GaScO3 [R3] by optB88-vdW → mean atomic volume 11 Å^3/atom
TiCoNi2Al2 [Amm2], under an applied pressure of 4 GPa by MS2 → mean atomic volume 12 Å^3/atom
YPbPS [P4/mmm], biaxial ε∥ = +1.2%, (001) plane by SevenNet-0 (machine-learned potential) → mean atomic volume 25 Å^3/atom
Li2Pb2Mg2O5 [P-3m1] by PBE+D3 → mean atomic volume 12 Å^3/atom